We ran r2SCAN+rVV10 on Pr2SeS2 (Pnma) and found that its density is 5.63 g/cm³.